Calculated properties

RPA@PBEsol gives ScNbMn4 (space group P4/mmm) (remark: doubtful: it includes the strain energy of another functional's geometry) an energy of formation of 0.07 eV per atom.

DFT (LDA) predicts that Pb3SSeTe (space group P3m1) (remark: doubtful: it includes the strain energy of another functional's geometry) has an energy of formation of -0.48 eV per atom.

hybrid DFT (HSE06) gives Al3 Fe5 (space group Cmmm) (+1.5% uniaxial strain along [001]) (remark: doubtful: the cells may be in different spin or electronic states, so their differences needn't come from the stated change) a density of states within about 0.2 eV of the Fermi level of 0.279 states/eV per atom, a spin polarisation near the Fermi level of -14.15 % and a largest spin moment on one atom of 2.933 μB.

DFT (r2SCAN) gives Ag2NiGeSe4 (space group I-4) (spins alternating (110) planes) a theoretical band gap of 0.00 eV.

DFT (PBEsol) gives Al2 As2 In3 Sb3 (space group Cm) (+1% biaxial strain in the (001) plane) an energy relative to the unstrained cell of 1.562 meV/atom and a mean in-plane stress, positive in tension of 0.845 GPa.

DFT (LDA) predicts that Al1 Pt1 Zr1 (space group P-62m) (remark: doubtful: the average over energy may be far from the value at the Fermi level itself, and can even change the other way) has a density of states within about 0.2 eV of the Fermi level of 0.680 states/eV per atom.

HSE06+D3 predicts that H7 N3 O3 Sn1 (space group P21/c) has a density of 2.316 g/cm³, a mean distance to the nearest neighbour of 1.273 Å, a lattice constant a of 4.501 Å, a lattice constant b of 12.45 Å, a lattice constant c of 11.07 Å and a β of the conventional cell of 93.94 °.

r2SCAN+D4 gives Al1 As2 In2 Sb1 (space group P-3m1) (-1.5% biaxial strain in the (0001) plane) a density of states within about 0.2 eV of the Fermi level of 0.390 states/eV per atom, an energy relative to the unstrained cell of 3.741 meV/atom and a mean in-plane stress, positive in tension of -1.800 GPa.